DFT results

Calculations on monoclinic ordered Sr₀.₅Ca₀.₅PbTe₂ (space group P2/m) with PET-OMat-S (machine-learned potential) yield an atomic volume of 36 Å³ per atom.
Calculations on WRu3 (space group Imm2) (-3% uniaxial strain along [001]) with PET-OMAD-S (machine-learned potential) yield an atomic volume of 14 Å³ per atom.